DFT-r2SCAN predicts that the nitrogen-gallium pair (NO–GaHf) in HZO in #7 (ordered alloy, lowest-energy configuration for each charge state) (remark: not checked against measurements) has a relaxation volume at charge +2, Fermi level at the top of the valence band of 3.1 Å3, a relaxation volume (charge state +2, electron reservoir at the CBM) of 7.3 Å3, a linear strain dependence of the formation energy under in-plane biaxial tension on (001), defect charge +2, Fermi level pinned at the valence band edge of -24 meV/% and a strain sensitivity of the charged-state formation energy at the VBM, q = +2, uniaxial tensile stress along [100], signed per unit tensile strain of -62 meV/%.

DD-r2SCAN predicts that gallium-site iridium (IrGa) in CuAu-I ordered GaInAs2 in #115 (ordered alloy, lowest-energy configuration for each charge state) (remark: not checked against measurements) has a relaxation volume at charge +1, Fermi level at the top of the valence band of -2.0 Å3, a relaxation volume (charge state +1, electron reservoir at the CBM) of 13.9 Å3, a linear strain dependence of the formation energy under in-plane biaxial tension on (001), defect charge +1, Fermi level pinned at the valence band edge of -54 meV/%, a min. dE_f/dε over orientations (uniaxial stress ∥ [100], tetragonal cell, tensile ε > 0, q = +1, EF = E_VBM) of -58 meV/% and a max ∂E_form/∂ε for uniaxial stress along tetragonal [100], tension positive, maximum taken over orientations, charge state q = +1, εF = VBM of 4 meV/%.